First-principles data

(101) surface of α-cristobalite SiO2 with a single-silanol density of 4.9 nm⁻², C atom (in C7H19HfN2O; bonded to 3 H and N; 3.9 Å above the adsorbate-free surface's top heavy atom) of the adsorbed product of the step O-Hf(NEtMe)3* + MeOH → O-Hf(NEtMe)2(OMe)* + HNEtMe (earlier: Hf(NEtMe)4 binds at O-H and loses NEtMe as HNEtMe), surface coverage 0.61 nm⁻²; HSE06 ΔSCF on r²SCAN+rVV10 geometries (remark: not checked against measurements; the product may have lower forms); core-level C 1s binding-energy shift (relative to C bonded to 3 H and N in gaseous Hf(NEtMe)4, a mean over 4 such atoms): -0.22 eV